DFT results

Zr2TcRu (Fm-3m, no. 225)
functional: DFT (r2SCAN)
atomic volume: 17 A^3/atom

Pt2Se3 (C2/m, no. 12)
functional: DFT (r2SCAN)
atomic volume: 21 A^3/atom

ZnGa2GeN4 (I-42m, no. 121)
functional: phonons at Γ and the response to a field (r2SCAN)
total (electronic + ionic) dielectric constant passed to AMSET: 10.0
ħω_po: 87 meV

CsSmCdSe3 (Cmcm, no. 63)
functional: r2SCAN+rVV10
volumetric mass density: 5.50 g/cm3
decomposition energy (negative if stable): -10 meV/atom
experiment: density = 5.529 g/cm³ (orthorhombic, 153 K, calculated from X-ray cell)

Ba4Cu3Mn2O4S4 (Ibam, no. 72)
functional: DFT (r2SCAN)
compression modulus: 80 GPa

Y2HfO5 (Cmcm, no. 63)
functional: HSE06+D3
atomic volume: 15 A^3/atom

Na5AlO4 (pentasodium aluminate) (Pbca, no. 61)
functional: r2SCAN0
formation energy: -2.0 eV per atom

Li2ZnSiTe4 (I-42m, no. 121)
functional: DFT (r2SCAN)
atomic volume: 29 A^3/atom

Zr4N (Cmce, no. 64)
functional: DFT (r2SCAN)
volumetric mass density: 6.44 g/cm3
decomposition energy (negative if stable): -2 meV/atom
cohesive energy (E_coh): 6.33 eV per atom
density of states at the Fermi level: 0.56 per eV per atom

SmCrB4 (Pbam, no. 55)
functional: DFT (r2SCAN)
shear modulus G: 201 GPa
modulus of elasticity: 450 GPa

ZnHfN2 (P3m1)
functional: r2SCAN+rVV10
shear modulus G: 93 GPa
modulus of elasticity: 243 GPa

Zn2Al2S5 (C2), (001) surface
functional: DFT (r2SCAN)
IP: 6.7 eV